Computed values

According to SCAN, stibnite Sb2S3 (#62) has an energy of formation of -0.25 eV per atom. In experiments on Sb2S3 (Pnma), the formation enthalpy is -36 kcal/mol, or -0.312 eV/atom (298 K).